[HSE] Zn3InAlO6 [R3m]: high-frequency dielectric constant = 3.58, refr. index = 1.89, birefringence = 0.021, R (below Eg) = 0.095, optical polarizability = 13.9 Å³ per formula unit
[HSE] orthorhombic C12H12GdNaO12 [C222_1]: high-frequency dielectric constant = 2.53, refr. index = 1.59, birefringence = 0.182, R (below Eg) = 0.052, optical polarizability = 31.1 Å³ per formula unit